Crystal; Space group; Functional; Average volume per atom [Å3/atom]
Ru5Nb3B2; #127; PBE; 13